Crystal, Functional, Remark, Segregation energy from its most stable site in bulk Mo (negative if bound) [eV]
H diffusion along the Σ3 (112)[1-10] symmetric tilt grain boundary in bcc Mo, DFT-PBEsol, the same calculation in r2SCAN missed its lab check, -0.59